Computed values

We ran binary-encounter-Bethe (BEB) theory on Hartree-Fock orbitals with an ωB97M-V threshold on gaseous ZrF4 (name: zirconium tetrafluoride) (remark: not checked against measurements; Hartree-Fock's electronic state may differ from DFT's) and found that its total electron-impact ionization cross section at 20 eV is 0.944 Å², its total electron-impact ionization cross section at 30 eV is 3.23 Å², its total electron-impact ionization cross section at 50 eV is 5.69 Å², its total electron-impact ionization cross section at 70 eV is 6.88 Å², its total electron-impact ionization cross section at 100 eV is 7.50 Å² and its total electron-impact ionization cross section at 200 eV is 7.03 Å².